H2O adsorbed on a full inhibitor layer of (dimethylamino)trimethylsilane (bound by SiMe3(NMe2) → SiC3H9* + C2H6N*; 1.3 per nm²) on bare TiSi2(001) in the C54 phase (1.57 nm² cell) was studied in transition-state theory on rev-vdW-DF2//r2SCAN+rVV10 (remark: r2SCAN+rVV10 missed its lab check on layers' densities and losses; the slab has a lower form), where its Arrhenius E_des for intact molecular desorption at 250 °C equals 0.56 eV, its log10[k_des,mol (s⁻¹)] at 150 °C equals 9.1, its log10[k_des,mol (s⁻¹)] at 250 °C equals 10.4, its log10[k_des,mol (s⁻¹)] at 350 °C equals 11.2 and its log10[k_des,mol (s⁻¹)] at 450 °C equals 11.8.
(cyclopentadienyl)tris(dimethylamido)hafnium adsorbed on a full inhibitor layer of acetylacetone (enol) (bound by Hacac → C5H7O2* + ½ H2; 2.5 per nm²) on bare Ru(0001) (1.57 nm² cell) was studied in r2SCAN+rVV10, where its minimum distance between hydrogen atoms of the molecule and hydrogen atoms of the inhibitors equals 2.00 Å, its height of the precursor Hf atom above the topmost heavy atom of the undisturbed layer equals 0.3 Å and its net molecular charge in the adsorbed state (Bader partitioning) equals 0.03 e.